First-principles data

formula & symmetry & theory & result \\
\hline
HfGa₂Al & P4/mmm, no. 123 & r²SCAN & d_NN(Ga–Al) 2.86 Å; d_NN(Hf–Ga) 2.86 Å \\
Sc₂MgPd₂Zn₂ & C2/m, no. 12 & r²SCAN & minimum Zn–Zn interatomic distance 2.57 Å; d_NN(Pd–Zn) 2.58 Å; d_NN(Mg–Pd) 2.66 Å; d_NN(Sc–Pd) 2.74 Å \\
BaAgGa₂ & R3̄m, no. 166 & r²SCAN & d_NN(Ag–Ga) 2.67 Å; d_NN(Ba–Ga) 3.48 Å \\
HfNbO₄ & P2₁/c, no. 14 & r²SCAN & d_NN(Nb–O) 2.01 Å; d_NN(Hf–O) 2.07 Å \\
AgGa₂O₂(PO₄) & C2/c, no. 15 & r²SCAN & d_NN(P–O) 1.53 Å; d_NN(Ga–O) 1.85 Å; d_NN(Ag–O) 2.37 Å \\
Ni₄Zn₃Al & P4/mmm, no. 123 & r²SCAN & d_NN(Ni–Al) 2.46 Å; d_NN(Ni–Zn) 2.48 Å \\
Co₅Ir₃ & Cmmm, no. 65 & r²SCAN & d_NN(Co–Ir) 2.54 Å \\
CsRb₂MoF₆ & P2₁/c, no. 14 & r2SCAN+U & d_NN(Mo–F) 2.07 Å; d_NN(Rb–F) 2.76 Å; d_NN(Cs–F) 2.84 Å \\
Tl₃SmSb₂Se₆ & C2/m, no. 12 & r2SCAN+rVV10 & d_NN(Sb–Se) 2.87 Å; d_NN(Sm–Se) 2.91 Å; d_NN(Tl–Se) 3.25 Å \\
RbHgCl3 & C2/m & r2SCAN+rVV10 & d_NN(Hg–Cl) 2.43 Å; d_NN(Rb–Cl) 3.23 Å \\
SrPd₅Ge₃ & Cmcm, no. 63 & r²SCAN & d_NN(Pd–Ge) 2.39 Å; d_NN(Sr–Ge) 3.38 Å \\
Na₂MnTiS₄ & P2/m, no. 10 & r²SCAN & d_NN(Ti–S) 2.47 Å; d_NN(Mn–S) 2.50 Å; d_NN(Na–S) 2.77 Å \\
Ce₂UN₃ & Immm, no. 71 & r²SCAN & d_NN(U–N) 2.35 Å; d_NN(Ce–N) 2.51 Å \\
Ba₂Ga₂SiO₇ & P2₁, no. 4 & r²SCAN & d_NN(Si–O) 1.60 Å; d_NN(Ga–O) 1.78 Å; d_NN(Ba–O) 2.57 Å \\
AcCrMoO₆ & P312, no. 149 & r2SCAN+U & d_NN(Mo–O) 1.92 Å; d_NN(Cr–O) 1.98 Å; d_NN(Ac–O) 2.53 Å \\
GdDyBr₆ & C2, no. 5 & r2SCAN+rVV10 & d_NN(Dy–Br) 2.79 Å; d_NN(Gd–Br) 2.82 Å \\
ordered KBr₀.₂Cl₀.₈ & C2/m, no. 12 & r2SCAN+rVV10 & d_NN(K–Cl) 3.10 Å; d_NN(K–Br) 3.21 Å \\
CaNiGe₃ & Cmmm, no. 65 & r²SCAN & d_NN(Ni–Ge) 2.33 Å; d_NN(Ca–Ge) 3.09 Å \\
Hf₃Fe₂Pd & P4/mmm, no. 123 & r²SCAN & d_NN(Hf–Fe) 2.70 Å; d_NN(Hf–Pd) 2.87 Å \\
RbNp₂Cl₈ & P1̄, no. 2 & r2SCAN+rVV10 & d_NN(Np–Cl) 2.73 Å; d_NN(Rb–Cl) 3.28 Å \\
TaAu3 & P4/mmm & r²SCAN & d_NN(Ta–Au) 2.86 Å; minimum Au–Au interatomic distance 2.93 Å \\
MnPd5Au2 & I4/mmm & r²SCAN & d_NN(Mn–Pd) 2.79 Å; d_NN(Pd–Au) 2.79 Å; minimum Pd–Pd interatomic distance 2.79 Å \\
LiPuF₄ & I4₁/a, no. 88 & r2SCAN+U & d_NN(Li–F) 1.90 Å; d_NN(Pu–F) 2.37 Å \\
ZnAl₂(SeO₃)₄ & Pc, no. 7 & r²SCAN & d_NN(Se–O) 1.66 Å; d_NN(Al–O) 1.86 Å; d_NN(Zn–O) 1.99 Å \\